{"compound": "gallium(III) arsenide", "space_group": "F-43m, No. 216", "system": "P_As substitutional defect at a 30° Shockley partial with Ga core, Burgers vector 1/6⟨112⟩, line along ⟨110⟩, glide plane (111), core structure: glide set, with its core atoms paired along the line, one defect per 16.0 Å of line", "method": "r2SCAN", "d_NN(P) at the dislocation core, q = 0 [Å]": 2.35, "Löwdin Q(P), core site, charge state 0 [e]": -0.07, "separation between the most favourable binding site and the centre of the dislocation core in charge state 0 [Å]": 3.1, "excess Voronoi volume of its most stable site in the clean dislocation core, for charge state 0 [%]": -0.4}
{"compound": "a-InGaZnO4 (6.9 OH/nm²)", "system": "gain peak (mostly the rock of CH3 bonded to C) in the infrared difference spectrum (after less before, reacting groups only, field normal to the surface, 20 cm-1 line width) of the step O-H* + Si(OEt)4 → O-Si(OEt)3* + EtOH, 1.2 nm² cell", "method": "r2SCAN+rVV10", "remark": "not checked against measurements; one small patch, and a learned potential made the glass; the product may have lower forms", "increase in I_IR per cell, reported as one line of the same peak amplitude [km/mol]": 5.1}